Computed values

Task: estimate the HISS result for Zr5Zn (P-62m).
Answer: elastic stiffness coefficient c33 174.9 GPa, elastic stiffness coefficient c44 55.54 GPa, Voigt-Reuss-Hill Poisson ratio ν_VRH 0.261, polycrystalline P-wave velocity 5.114 km/s, transverse sound velocity vt of the polycrystalline aggregate 2.907 km/s and Debye temperature (elastic) 342.4 K

Q: What does PBEsol give for Ca2HgNSb (P4/mmm)?
A: The elastic stiffness coefficient c33 is 112.1 GPa, the elastic stiffness coefficient c44 is 41.09 GPa, the Voigt-Reuss-Hill Poisson ratio ν_VRH is 0.268, the polycrystalline P-wave velocity is 4.207 km/s, the transverse sound velocity vt of the polycrystalline aggregate is 2.368 km/s and the Debye temperature (elastic) is 283.6 K.

Task: estimate the PBEsol result for ScTiP (P4/nmm).
Answer: elastic stiffness coefficient c33 259.6 GPa, elastic stiffness coefficient c44 86.75 GPa, unscreened plasma energy averaged over polarisation directions 3.425 eV, intraband plasma energy for polarisation parallel to the basal plane 3.791 eV, unscreened plasma frequency along c 2.540 eV and ρ × λ (directional average) 11.30 10⁻¹⁶ Ω m²

Task: estimate the PBEsol result for In4SnS3 (I4/mmm).
Answer: elastic stiffness coefficient c33 135.0 GPa, elastic stiffness coefficient c44 19.98 GPa, Voigt-Reuss-Hill Poisson ratio ν_VRH 0.307, polycrystalline P-wave velocity 4.068 km/s, transverse sound velocity vt of the polycrystalline aggregate 2.147 km/s and Debye temperature (elastic) 251.3 K

Q: What does HSE06+D3(BJ) give for MoTaSe4 (P-6m2)?
A: The elastic stiffness coefficient c33 is 87.63 GPa, the elastic stiffness coefficient c44 is 22.59 GPa and the Voigt-Reuss-Hill Poisson ratio ν_VRH is 0.227.

Q: What does HISS give for Li2InAlSe4 (I-4)?
A: The elastic stiffness coefficient c33 is 56.55 GPa, the elastic stiffness coefficient c44 is 27.66 GPa, the maximum zone-centre vibrational frequency of the computational cell is 370.5 1/cm, the Voigt-Reuss-Hill Poisson ratio ν_VRH is 0.297, the polycrystalline P-wave velocity is 3.983 km/s and the transverse sound velocity vt of the polycrystalline aggregate is 2.141 km/s.

Q: What does PBEsol give for Hf4AsC2S (P-6m2)?
A: The elastic stiffness coefficient c33 is 336.7 GPa, the elastic stiffness coefficient c44 is 162.7 GPa, the Voigt-Reuss-Hill Poisson ratio ν_VRH is 0.228, the polycrystalline P-wave velocity is 5.458 km/s, the transverse sound velocity vt of the polycrystalline aggregate is 3.240 km/s and the Debye temperature (elastic) is 433.6 K.

Q: What does PBEsol give for Ti3MoCN3 (R3m)?
A: The elastic stiffness coefficient c33 is 523.2 GPa, the elastic stiffness coefficient c44 is 209.6 GPa, the Voigt-Reuss-Hill Poisson ratio ν_VRH is 0.242, the polycrystalline P-wave velocity is 9.370 km/s, the transverse sound velocity vt of the polycrystalline aggregate is 5.468 km/s and the Debye temperature (elastic) is 851.2 K.

Task: estimate the PBEsol result for HfTiN2O (I4mm).
Answer: elastic stiffness coefficient c33 265.2 GPa, elastic stiffness coefficient c44 22.38 GPa, Voigt-Reuss-Hill Poisson ratio ν_VRH 0.381, polycrystalline P-wave velocity 6.238 km/s, transverse sound velocity vt of the polycrystalline aggregate 2.732 km/s and Debye temperature (elastic) 368.2 K

Q: What does PBEsol give for TlGe2Sb (I-42d)?
A: The elastic stiffness coefficient c33 is 62.77 GPa, the elastic stiffness coefficient c44 is 26.72 GPa, the Voigt-Reuss-Hill Poisson ratio ν_VRH is 0.297, the polycrystalline P-wave velocity is 3.295 km/s, the transverse sound velocity vt of the polycrystalline aggregate is 1.769 km/s and the Debye temperature (elastic) is 189.7 K.

Task: estimate the HSE06 result for Ba2PtCuSb2 (P-6m2).
Answer: elastic stiffness coefficient c33 76.85 GPa, elastic stiffness coefficient c44 26.20 GPa, Voigt-Reuss-Hill Poisson ratio ν_VRH 0.280, polycrystalline P-wave velocity 3.563 km/s, transverse sound velocity vt of the polycrystalline aggregate 1.970 km/s and Debye temperature (elastic) 211.1 K

Task: estimate the PBEsol result for ordered GeAs0.25P0.75 (I4mm).
Answer: elastic stiffness coefficient c33 147.0 GPa, elastic stiffness coefficient c44 34.38 GPa, maximum zone-centre vibrational frequency of the computational cell 320.8 1/cm, enthalpy of mixing ΔH_mix from the I4mm end members GeP and GeAs 10.56 meV/atom, Voigt-Reuss-Hill Poisson ratio ν_VRH 0.219 and polycrystalline P-wave velocity 5.538 km/s